According to PBE+SOC, MnCd2Al (No. 225) has a net magnetization of 0.9 μB per atom.
At the DFT (PBEsol) level, MgLuIn3Tl3 (No. 115) (+1% biaxial strain in the (001) plane, other dimensions held) shows a mean NN distance of 3.242 Å, a shortest Tl nearest-neighbour distance of 3.242 Å and a longest Tl–X distance (X = first-shell neighbor) of 3.350 Å.
According to DFT (r2SCAN), WRuN (No. 129) (-1.2% uniaxial strain along [100]) has a computed band gap of 0.0 eV.
According to DFT (PBE), Sr2HfNbO6 (No. 123) has a c33 of 319.8 GPa and a c44 of 64.64 GPa.
At the DFT (PBEsol) level, V6GaGe (No. 200) shows an average volume per atom of 13 Å³/atom.
At the WC level, PbSbAsO6 (No. 149) (+2% biaxial strain in the (0001) plane) shows an average volume per atom of 14 Å³/atom.
According to WC, In6P5As (No. 21) has a conduction-band effective mass of 0.03 m0.
According to DFT (PBEsol), MnFeGe (No. 194) has a density of states within about 0.2 eV of the Fermi energy of 0.813 states/eV per atom, a spin polarisation of the electronic states near the Fermi level of -2.04 % and a maximum local spin moment of 2.215 Bohr magnetons.